According to r2SCAN+rVV10, C8H12MnN2O4S (Pmc21) has a calculated density of 1.85 g/cm^3. According to r²SCAN, tetragonal intermetallic LaTa₂Fe₃ (#123) has a calculated density of 11.1 g/cm^3. At the r²SCAN level, ZnIn5Ga4 (C2/m) (remark: elastically unstable) shows a calculated density of 6.88 g/cm^3. According to r²SCAN, tetragonal intermetallic WNi₃Pt₄ (#139) has a calculated density of 17.3 g/cm^3. According to r²SCAN, monoclinic Ag2 O4 Te1 (#15) has a calculated density of 7.08 g/cm^3. According to r²SCAN, CuCoTe6 (R-3) has a calculated density of 7.45 g/cm^3. At the r²SCAN level, tetragonal intermetallic Sr₂Zn₄GaSn₃ (#115) shows a calculated density of 6.18 g/cm^3. At the r2SCAN+rVV10 level, orthorhombic Cu2 Si1 Sn1 Te4 (#42) shows a calculated density of 5.74 g/cm^3. According to r²SCAN, trigonal intermetallic Ba₆PdAu (#163) has a calculated density of 4.46 g/cm^3. According to r²SCAN, monoclinic intermetallic Sc₄RuBi (#15) (remark: elastically unstable) has a calculated density of 5.73 g/cm^3. At the r2SCAN+rVV10 level, orthorhombic YAgBi₂S₅ (yttrium silver bismuth sulfide) (#36) shows a calculated density of 5.86 g/cm^3. At the r²SCAN level, tetragonal intermetallic ZrTaGa (#129) (remark: elastically unstable) shows a calculated density of 9.98 g/cm^3. At the r²SCAN level, orthorhombic O2 Si1 (#74) shows a calculated density of 1.67 g/cm^3. As measured, O2 Si1 (amorphous, fused quartz) has a density of 2200 kg/m³ (298 K). According to r²SCAN, hexagonal Ba₃Pt₂ZrO₉ (barium platinum zirconium oxide) (#194) has a calculated density of 8.02 g/cm^3. According to r²SCAN, cubic intermetallic PuOs₂ (#227) has a calculated density of 19.2 g/cm^3. When PuOs2 (MgZn2 type, P63/mmc) is measured, the density is 19.2 g/cm³ (X-ray). According to r²SCAN, monoclinic Ag1 Al2 O6 P1 (#15) has a calculated density of 4.02 g/cm^3.